| Compound | Space group | Functional | Theoretical VBM–CBM gap [eV] |
|---|---|---|---|
| tetragonal ZnInAlS₄ | I-4 | HSE06 | 3.29 |